Calculated properties

With CCSD(T)//ωB97X-D3(BJ), we obtain for dissociative electron capture by gaseous MgClBr to give MgBr + Cl⁻ (remark: not checked against measurements) a thermochemical threshold at 0 K of 1.20 eV.
Calculations on an O vacancy near the interface of amorphous Al2O3 on amorphous InGa3Zn2O8 (5.1 Å into the amorphous Al2O3 from interface 2, total charge 0, reaction: the O vacancy + H2 → 2 H on its cations) with r2SCAN+rVV10 + transition-state theory with a kT/h prefactor (remark: one path at one site in one model; the reactants have a lower arrangement; not checked against measurements) yield an order of magnitude, log10(k/s⁻¹), of the forward rate with zero-point vibrational energy correction at 125 °C of 3.3 and an order of magnitude, log10(k/s⁻¹), of the forward rate with zero-point vibrational energy correction at 400 °C of 7.5.
Calculations on B substituting for C at the C core of an intrinsic (vacancy-type) Frank partial in silicon carbide (No. 186) (4H polytype, b = 1/4[0001], ξ along ⟨11-20⟩, faulted (0001) plane, lowest-energy core among those searched, 12.3 Å line length per defect) with r²SCAN yield a nearest-neighbor distance of B in bulk, q = -1 of 1.91 Å and a Löwdin charge of B in the bulk, charge state -1 of -1.15 e.
With rev-vdW-DF2//r2SCAN+rVV10, we obtain for the reaction HfCp(NMe2)3 → Hf(C5H5)(NMe2)2* + NMe2* (HfCp(NMe2)3 = (cyclopentadienyl)tris(dimethylamido)hafnium) at a full inhibitor layer of diethyl sulfide (bound by Et2S → C4H9S* + ½ H2; 2.7 per nm²), less one molecule per cell, on bare Cu(111) (1.48 nm² cell) (remark: not checked against measurements; the inhibitors move aside, over an unknown barrier) an E(adsorbed products) − E(separated reactants) of 0.57 eV.